{"compound": "AlH(N(CH3)3) adsorbed on the Cu(111) surface", "method": "rev-vdW-DF2", "remark": "some starts fell apart, so it may be short-lived", "shortest Al–Cu bond length between adsorbate and surface [Å]": 2.45, "length of the Al–N bond in the adsorbed state [Å]": 2.11, "longest C–N bond in the adsorbed species [Å]": 1.49, "length of the Al–H bond in the adsorbed state [Å]": 1.61}